DFT results

| Formula | Symmetry | Theory | Remark | Formation energy from the elements [eV atom⁻¹] |
|---|---|---|---|---|
| rhombohedral Ag2S3 | R-3m | rVV10 | - | 0.08 |
| BaOsF6 | R-3m | PBEsol | - | -2.52 |
| Ta2W3Ru4 | P-3m1 | PET-OMat-S (machine-learned potential) | - | 0.04 |
| tetragonal Nb2CoZn | P4/mmm | HSE06 | doubtful: the reference from which the result counts may be unsound | 0.11 |
| monoclinic Pt2NiAg3 | C2/m | HSE06 | - | 0.05 |
| hexagonal SbB2N3 | P63/m | HSE06 | doubtful: it includes the strain energy of another functional's geometry | -0.05 |
| tetragonal Zr2Fe2GeSb | I-42d | MACE-MPA-0 (machine-learned potential) | - | -0.41 |
| rhombohedral TiHf2S3Se3 | R3 | rev-vdW-DF2 | - | -1.45 |
| trigonal MgPbZn4Te6 | P3m1 | LDA | - | -0.29 |
| VWZn | P3m1 | HSE06 | doubtful: it includes the strain energy of another functional's geometry | 0.16 |
| orthorhombic Cd3HgS4 | Pmm2 | r2SCAN | - | -0.64 |
| monoclinic FePt5 | C2/m | PBEsol | - | -0.11 |
| BaSc4Ga5 | P4/mmm | PBEsol | - | -0.56 |
| monoclinic LaAu2GaO4 | C2/m | SevenNet-l3i5 (machine-learned potential) | - | -1.56 |
| orthorhombic SrMgZnSb2 | Cmc21 | TPSS | doubtful: it includes the strain energy of another functional's geometry | -0.61 |
| trigonal Zr5Se8Te2 | P3m1 | LDA | doubtful: it includes the strain energy of another functional's geometry | -1.29 |
| tetragonal KGaSe2 | I-42d | HSE06 | - | -1.05 |
| Ca2Ir4CdSi3 | P-4m2 | TPSS | doubtful: it includes the strain energy of another functional's geometry | -0.63 |
| monoclinic Ti3Te4 | C2/m | PET-OMat-S (machine-learned potential) | - | -0.73 |
| hexagonal Sc2ZrO | P63/mmc | HSE06 | doubtful: it includes the strain energy of another functional's geometry | -1.53 |
| orthorhombic MnPt2Ni5 | Cmmm | MACE-MPA-0 (machine-learned potential) | - | -0.14 |
| Pd5AuC2 | C2 | r2SCAN+rVV10 | - | 0.25 |
| Hf6NiPt | Pm-3 | r2SCAN | - | -0.28 |
| HfCrAl6 | P4/mmm | PBEsol | - | -0.26 |